Computed values

At the HSE06 ΔSCF on r2SCAN+rVV10 geometries level, a C atom (in C5H7O2; bonded to H and 2 C) of reacted acetylacetone (enol) (split into C5H7O2 (on Si) and H (on O)) on dried amorphous SiO2, with strained, exposed Si and 1.4 free OH per nm² (coverage 0.69 per nm²) (remark: its lab check passed, but had no case like this; one small patch, and a learned potential made the glass; the surface is metastable, as it has a lower form; other products may be lower) shows a core-level C 1s binding energy (from the vacuum level of the adsorbate-free surface, calibrated to one measured line) of 290.99 eV. At the HSE06 level, polar orthorhombic (Pca21) HfO2 with Sr on 3.12% of the cation sites and compensating vacancies on 1.56% of the O sites (stress-free, one quasi-random Hf31SrO63 cell) (remark: not checked against measurements) shows a Hill bulk modulus of 209 GPa and a Hill shear modulus of 110 GPa. At the r2SCAN+rVV10 level, NF3 adsorbed on hydroxylated wurtzite ZnO(10-10), with 3.0 terminal OH, 3.0 bridging OH and 3.0 H2O per nm² (coverage 0.75 per nm², intact) (remark: not checked against measurements; at best metastable, as a reacted form is lower in r2SCAN+rVV10) shows an adsorption energy (negative if bound) of -0.30 eV. At the r²SCAN level, Si_F in rutile MgF2 (P4_2/mnm, tetragonal) shows a distance from the Si atom to its nearest neighbour, Mg (charge -1) of 2.35 Å, a displacement of the Si atom from the lattice site (charge -1) of 0.68 Å, a distance from the Si atom to its nearest neighbour, Mg (charge -2) of 2.39 Å, a displacement of the Si atom from the lattice site (charge -2) of 1.25 Å, a distance from the Si atom to its nearest neighbour, Mg (charge -3) of 2.39 Å and a displacement of the Si atom from the lattice site (charge -3) of 1.35 Å. At the r²SCAN level, IrSn4 (Ccce, orthorhombic) (r2SCAN structure, axes c < a < b) shows a ballistic conductance per area (across the (001) plane) of 0.380 ×10¹⁵ S/m², a ballistic conductance per area (across the (100) plane) of 0.392 ×10¹⁵ S/m², a ballistic conductance per area (across the (010) plane) of 0.314 ×10¹⁵ S/m², a ballistic conductance per area (across the (110) plane) of 0.395 ×10¹⁵ S/m², a ballistic conductance per area (across the (101) plane) of 0.406 ×10¹⁵ S/m² and a ballistic conductance per area (across the (011) plane) of 0.390 ×10¹⁵ S/m². According to PBEsol, a perovskite SrTiO3/BaZrO3 (001) superlattice (2 and 2 cation planes in turn, stress-free, space group Pc, pseudocubic axes a ≤ b) (remark: the same calculation in r2SCAN+rVV10 missed its lab check; the cell is polar, so this may be a frozen ferroelectric's response; omits the quantum motion that keeps real SrTiO3 non-polar) has a soft-mode frequency along a of 126 cm-1, a soft-mode frequency along b of 126 cm-1, a soft-mode frequency along c of 182 cm-1, a soft-mode share of the ionic permittivity along a of 0.09, a soft-mode share of the ionic permittivity along b of 0.09 and a soft-mode share of the ionic permittivity along c of 0.37. At the rev-vdW-DF2 level, decomposition of adsorbed CH2C to adsorbed CH2 and adsorbed atomic carbon on Si-terminated NiSi2(111) (remark: this method missed its lab check; the surface itself rearranges; a much lower path may exist) shows an activation barrier from the adsorbed reactant of 2.50 eV. According to r²SCAN, an H atom (neighbours In at 1.94 Å (which has 5 O), In at 1.95 Å (5 O); nearest O at 2.54 and 2.61 Å) at an O vacancy holding two H (charge 0; as two H on metals; the missing O was bonded to 3 In and 1 Zn; nearest metals In at 2.1 Å, In at 2.2 Å, Zn at 2.3 Å, In at 3.1 Å and In at 3.2 Å) in amorphous oxide with a metal composition of In:Ga:Zn = 10:1:1 (remark: such values missed their lab check, which had only other elements; a learned potential made the glass) has a quadrupole coupling C_Q of ²H of 0.036 MHz and a field-gradient asymmetry η of 0.72. At the r2SCAN-D4/SMD//B3LYP-D4 with no outer waters and a literature proton hydration energy level, the aqueous equilibrium [InF3(H2O)4] ⇌ [InF3(OH)(H2O)2]⁻ + H2O + H⁺ (remark: the same calculation in ωB97M-V/SMD missed its lab check; the method's mean absolute error on like measurements is 4.0 log units) shows a pKa at 25 °C of 5.0. According to ωB97M-V/SMD//B3LYP-D4, the second transition state in the aqueous cleavage of the Ti-O bond of Ti(OH)3-OTi(OH)3 (a cluster model of TiO2) by two HF (3 further explicit waters, etchant at 1 mol/L, its parts already together, a path on which the metal first binds the new group; at this point: 2 H transfers) has a Ti-O Wiberg bond order (bond to the leaving group) of 0.85, an intrinsic atomic orbital charge on the central Ti of 1.51 e and an intrinsic atomic orbital charge on the leaving O of -0.74 e. At the r²SCAN level, interstitial H at the coincidence interface of tetragonal MoSi2(110) with TiN(001) (one solute atom per 1.06 nm², matched at 6:12 surface cells, rotated by 1.7°, TiN strained by 2.7% and -3.8%) (remark: not checked against measurements; an idealized interface, with no sites tried inside the TiN) shows a segregation energy from an interstitial site in bulk MoSi2 (negative if bound) (most stable site) of -1.09 eV. According to HSE06-D3(BJ)//r2SCAN+rVV10 with a ωB97M-V cluster correction, the reaction H(g) + Cl* → HCl(g) (abstraction by a radical) at a surface Ge atom next to Ge on chlorine-covered silicon (001) 2×1 surface (2.36 nm² cell) (remark: r2SCAN+rVV10 missed its lab check on barriers) has an activation barrier (from the adsorbed state) of 0.25 eV, a transition-state energy (relative to the separated reactants) of 0.26 eV, a reverse barrier (from the adsorbed products) of 1.44 eV and an overall barrier (largest rise from any state to a later one, desorption included) of 0.28 eV. At the r²SCAN level, substitutional S on the Al site at the RuAl(110)/Ti(0001) coincidence interface (one solute atom per 1.26 nm², matched at 10:18 surface cells, rotated by 5.3°, Ti strained by -2.2% and -4.2%) (remark: not checked against measurements; an idealized interface, with no sites tried inside the Ti; the conductor would break within itself first) shows a free-surface segregation energy from a substitutional site in bulk RuAl (negative if bound) (solute on the RuAl fracture surface) of -1.46 eV. At the CCSD(T)//ωB97X-D3(BJ) level, Si(SiCl3)Cl → Si(SiCl3) + Cl (gas phase) (remark: not checked against measurements) shows a bond dissociation energy at 0 K of 4.20 eV. At the HSE06-D3//r2SCAN+rVV10 level, adsorbed F2 on an isolated S-deficient MoS2 monolayer, one out of every 16 upper-face S atoms being absent (coverage 0.72 per nm², reacted: split into 2 × F (on Mo), 1 F-F bond opened) (remark: not checked against measurements) shows a reactive adsorption energy from the gas (negative if exothermic) of -4.79 eV. According to r2SCAN-D4//ωB97X-D3(BJ), the gas-phase dissociative ionization e⁻ + SiCl3(OPh) → SiCl2(OPh)⁺ + Cl + 2 e⁻ (remark: not checked against measurements) has a thermochemical threshold energy at 0 K of 12.03 eV.